Simulation summary

* HfO2(-111) (monoclinic, clean surface), C atom (in C9H24HfN3; bonded to 3 H and C; C-C 1.52 Å) of the adsorbed product of the step Hf(NEtMe)4 → Hf(NEtMe)3* + NEtMe*, coverage 0.76 × 10¹⁴ cm⁻²: r2SCAN ΔSCF on r2SCAN+rVV10 geometries (remark: its lab check passed, but had no case like this; the product may have lower forms) C 1s binding energy (referenced to the vacuum level of the adsorbate-free surface, calibrated to one measured line) 290.16 eV